Simulation summary

- monoclinic ZrO2, Nb_Zr-H_i associate, charge +1, spin 1/2, about C1 symmetry, nucleus: Zr with 7 O at 2.05 to 2.28 Å, 3.43 Å from the atom with the most spin: HSE06 hybrid DFT (remark: hardly checked against measurements for such a metal; the isotropic part lacks core polarization) axial ⁹¹Zr hyperfine coupling b (A∥ = a + 2b) -0.37 MHz